Calculations on MgHfPt2Sb2 [I-42d] with r²SCAN yield a first-neighbor distance r(Hf–Pt) of 2.70 angstrom, a first-neighbor distance r(Pt–Sb) of 2.74 angstrom and a first-neighbor distance r(Mg–Pt) of 2.80 angstrom.

With r²SCAN, we obtain for Au1 Ca1 Ga1 Sr1 [Amm2] a CIE 1976 lightness of 81, a CIE a* of -1, a CIELAB b* of 16 and a C* of 16.

With r²SCAN, we obtain for Ti3RhPtIn3 [P-6] a Curie point Tc of 92 K, a molecular-field ordering temperature of 166 K, a Curie–Weiss θ of 131 K and a total magnon bandwidth W_mag of 317 meV.

With r2SCAN+rVV10 shifted to the HSE06 gap, we obtain for Ag8 Si1 Te6 [Pmn21] a calculated E_onset − Eg of 0.08 eV, an energy at which direct absorption first reaches 10 per micrometre of 2.27 eV, an optical absorption coefficient for vertical transitions at a wavelength of 589 nm of 6.6 per μm and a limiting efficiency of a 0.5-micrometre-thick solar cell based on the direct absorption spectrum of 29.6 %.

Calculations on SrZrO3 [P4mm] with r²SCAN yield a bandgap (r2SCAN, SOC not included) of 3.93 eV.

Calculations on ThCoC2 [Amm2] with r²SCAN yield an unscreened Drude ħω_p of 3.02 eV, a lowest of the three principal unscreened plasma energies of 2.62 eV, a lowest-energy plasmon of 16.03 eV, a solar absorptance at zero transmittance of 55 %, a light transmittance τv of a 10 nm layer of 27 % and a spectral width of the indefinite-permittivity range of 0.00 eV.

With r2SCAN+rVV10, we obtain for C24H24N2O12 [P-1] a calculated electronic band gap of 1.43 eV.

With r²SCAN, we obtain for Ag1 Au1 Ca2 [Amm2] a spectral width of the indefinite-permittivity range of 0.00 eV and a mean imaginary part of the interband dielectric function from 800 to 2500 nm of 27.